1. CsCl-type CaPd: SCAN (remark: doubtful) mean Fermi velocity 7.195 10⁵ m/s
2. L12 LuAl3, (001)-plane biaxial strain: +2%, cell clamped out of plane: r2SCAN (remark: doubtful) mean Fermi velocity 7.371 10⁵ m/s